trigonal Mg1 O6 Te1 Zr1 (space group P312, #149), +2% equibiaxial strain in (11-20) | GGA-PBEsol | computed band gap E_g: 2.3 eV
LaRu2SiAs (space group I4mm) | HSE | computed band gap E_g: 0.0 eV
orthorhombic CaIn2O4 (calcium indium oxide) (space group Cmcm, #63), +1.5% equibiaxial strain in (100), other strain components zero | mTASK | computed band gap E_g: 3.1 eV; vs lab value: unstrained CaIn2O4 (Pnma): band gap = 3.2 eV (powder, approximate, RuO2-loaded photocatalyst)
Sn3SeS2 (space group C2/m) | DFT-LDA | computed band gap E_g: 0.0 eV
monoclinic Ge2 Nb1 Si2 W1 (space group C2/m, #12) | HSE | computed band gap E_g: 0.0 eV
CaGeAs2 (space group I-42d) | HSE | computed band gap E_g: 1.1 eV
LiHg2TlS4 (space group I-42m) | r²SCAN | computed band gap E_g: 0.8 eV
orthorhombic Nb1 P1 Sb1 W1 (space group Imm2, #44), cell parameters taken from NbWAsP | HSE | computed band gap E_g: 0.0 eV